Simulation summary

Ni at the coincidence interface of Rh(111) with TiN(001), one solute atom per 1.00 nm², matched at 16:11 surface cells, rotated by 4.3°, TiN strained by 2.4% and -0.8%; r2SCAN (remark: not checked against measurements; an idealized interface, with no sites tried inside the TiN); segregation energy from a substitutional site in bulk Rh (negative if bound) (most stable site) -0.18 eV
RuAl (ruthenium aluminide) (Pm-3m), random distribution of aluminum vacancies, 12% of Al sites or 6.1 defects per 100 total sites, initial magnetic moments parallel; PBEsol (remark: relaxed without spin); shortest distance from Al to the nearest Al 2.67 Å; shortest distance from Al to the nearest Ru 2.43 Å; shortest distance from Ru to the nearest Ru 2.27 Å